Simulation summary

Calculations on S substituting for C (site 1 of 3) in Ti4NbAl2C3 [R3m] (1 in 12) with SevenNet-l3i5 (machine-learned potential) yield an energy of substitution of 0.12 eV.

Calculations on a Si substitutional on Ga in rhombohedral In2GaAlAs4 [R3m, #160] (1 in 4) with MACE-MPA-0+D3(BJ) (machine-learned potential) yield an energy of substitution of 1.07 eV.